{"formula": "decomposition of adsorbed Ta(NH)Cl to adsorbed Ta(NH) and adsorbed Cl on the nitrogen-terminated (10-11) face of ε-TaN", "xc": "RPBE//rev-vdW-DF2", "remark": "this method puts whole depositions too far uphill", "reaction energy (each species adsorbed separately) [eV]": 0.56}
{"formula": "ZrHg3", "sg": "Pm-3m", "case": "r2SCAN structure", "xc": "LAK", "remark": "the lattice has imaginary phonons at 295 K in one or more functionals", "mean Fermi velocity [×10⁵ m/s]": 5.36}
{"formula": "α-cristobalite SiO2(101) surface with 4.9 single silanols/nm²", "case": "etch step (*O)3Zr(OH) + HCl(g) → (*O)3ZrCl + H2O(g) (HCl replacing OH; Zr in place of the reacting Si atom), A_cell = 1.63 nm²", "xc": "HSE06-D3(BJ)//r²SCAN+rVV10", "remark": "not checked against measurements", "reaction energy (from the separated reactants to the separated products) [eV]": -0.47, "reaction energy (from the separated reactants to the adsorbed products, before desorption) [eV]": -1.06, "desorption energy of the gaseous product [eV]": 0.59}
{"formula": "a shorted capacitor of wurtzite Al0.67Sc0.33N (0001) between Pt(111) electrodes", "case": "8 cation planes thick, ordered alloy with zigzag chains of the rarer cation, fcc Pt strained to fit the film, abrupt single-domain model, with 1/3 H added for each outermost cation at its top interface, polarized toward the top interface, planes counted from the interface that the polarization points away from", "xc": "r²SCAN+rVV10", "remark": "not checked against measurements", "out-of-plane polar cation-anion offset in cation plane 1 [Å]": 0.44, "out-of-plane polar cation-anion offset in cation plane 2 [Å]": 0.52, "out-of-plane polar cation-anion offset in cation plane 3 [Å]": 0.51, "out-of-plane polar cation-anion offset in cation plane 4 [Å]": 0.51, "out-of-plane polar cation-anion offset in cation plane 5 [Å]": 0.51, "out-of-plane polar cation-anion offset in cation plane 6 [Å]": 0.51}
{"formula": "gas-phase reaction InBr3(AsH3) → InBr3 + AsH3", "xc": "PBE0-D3(BJ)", "remark": "this method missed its lab check", "bond dissociation enthalpy at 298 K [kJ/mol]": 53.3, "reaction entropy at 298 K and 1 bar [J/(mol K)]": 134}
{"formula": "layered Ruddlesden-Popper perovskite Sr3Ti2O7", "case": "film orientation: (001), biaxial strain: -0.5%, SG: I4/mmm, axes: ideal RP cell, a ≤ b, T: 0 K, single domain, constant strain", "xc": "PBEsol", "remark": "the same calculation in r2SCAN+rVV10 missed its lab check", "mean static permittivity": 96.2, "static permittivity normal to the film": 30.9, "static permittivity along a": 129, "static permittivity along b": 129, "static permittivity along c": 30.9}
{"formula": "Lu-substituted wurtzite AlN (8.33% cation-site substitution)", "case": "(0001) film, biaxial strain ε = -2%, one quasi-random cation arrangement in an Al44Lu4N48 cell", "xc": "PBEsol", "remark": "the same calculation in r2SCAN+rVV10 missed its lab check", "optical permittivity perpendicular to c": 4.77, "optical permittivity along c": 5.02}
{"formula": "amorphous Ga2O3", "case": "H atom (of a hydroxyl; nearest O at 0.978 and 1.67 Å; its O has Ga at 1.78 Å (which has 4 O)) at interstitial H (charge -1; as a hydroxyl; nearest metals Ga at 2.4 Å, Ga at 2.7 Å, Ga at 2.8 Å, Ga at 2.9 Å and Ga at 3.1 Å)", "xc": "LAK on r²SCAN geometries", "remark": "such values missed their lab check, which had only other elements; a learned potential made the glass; metals trap two of the electrons, and in HSE06 such forms are almost never as stable as charge +1", "quadrupole coupling C_Q of ²H [MHz]": 0.242, "field-gradient asymmetry η": 0.06}
{"formula": "surface reaction Al(CH3)Cl_ads → Al(CH3)_ads + Cl_ads on single-crystal Ru(0001)", "xc": "RPBE//rev-vdW-DF2", "remark": "this method puts whole depositions too far uphill", "reaction energy (each species adsorbed separately) [eV]": -0.32}
{"formula": "alpha-Al2O3", "sg": "R-3c", "case": "interstitial H, net spin 1 μB at charge 0 and 0 μB at charge -1", "xc": "r²SCAN", "remark": "one charge is never the lowest (negative U); this method missed its lab check", "transition level above valence band (0/-1) [eV]": 4.17, "transition level below conduction band (0/-1) [eV]": 2.98}
{"formula": "diamond cubic silicon", "case": "Zn_Si–Zn_Si center, charge +1, spin 1/2, about C2h symmetry, nucleus: Si with 4 Si at 2.35 to 2.36 Å, 3.79 Å from the atom with the most spin, mean of 4 alike", "xc": "PBEsol on HSE06 geometries", "remark": "probably depends on the cell's size; sensitive to the k-mesh; the isotropic part lacks core polarization", "isotropic ²⁹Si hyperfine coupling a [MHz]": -3.69, "axial ²⁹Si hyperfine coupling b (A∥ = a + 2b) [MHz]": -2.46}
{"formula": "intermediate of the gas-phase ligand exchange Ir(acac)(CO)2 + SiH(CH3)3 → IrH(CO)2 + Si(CH3)3(OC(CH3)(CHC(CH3)(O)))", "case": "singlet, whose only reacting bonds are the old Ir-O and the new Ir-H; acac: acetylacetonate", "xc": "ωB97X-D3(BJ)", "Ir-O distance (bond that the reaction breaks) [Å]": 2.07, "Ir-O Mayer bond order (bond that the reaction breaks)": 0.69, "Si-H distance (bond that the reaction breaks) [Å]": 2.70, "Si-H Mayer bond order (bond that the reaction breaks)": 0.06, "Ir-H distance (bond that the reaction forms) [Å]": 1.61, "Ir-H Mayer bond order (bond that the reaction forms)": 0.83}
{"formula": "a-InGaZnO (In:Ga:Zn = 2:1:1)", "case": "Ga atom (bonded to 4 O at 1.79 to 1.92 Å), sample 2, generated by quenching, no defect introduced", "xc": "LAK on r²SCAN geometries", "remark": "such values missed their lab check; a learned potential made the glass", "quadrupole coupling C_Q of ⁷¹Ga [MHz]": 19.5}
{"formula": "surface reaction Ta(CH3)3Cl2(ads) + Al(CH3)2(ads) → Ta(CH3)3Cl(ads) + Al(CH3)2Cl(ads) on Al-terminated Al3Ta(110)", "xc": "harmonic transition-state theory on optB88-vdW//rev-vdW-DF2", "remark": "the same calculation in rev-vdW-DF2 missed its lab check on barriers; an adsorbed state has a lower form, perhaps behind a barrier; only an estimate, as no saddle converged", "log10 of the forward rate constant in s⁻¹ (200 °C, per site at unit coverages)": 8.7, "log10 of the forward rate constant in s⁻¹ (300 °C, per site at unit coverages)": 9.3, "log10 of the forward rate constant in s⁻¹ (400 °C, per site at unit coverages)": 9.8}
{"formula": "gaseous CMe4", "case": "name: neopentane", "xc": "ωB97X-D3(BJ)", "zero-point energy [eV]": 4.362}
{"formula": "SiI4 adsorption complex on clean Cu(111)", "case": "coverage 1.14 per nm², reacted: split into SiI (on Cu) and 3 × I (on Cu), 3 I-Si bonds opened", "xc": "r²SCAN+rVV10", "nonlocal dispersion term of the adsorption energy [eV]": -0.98}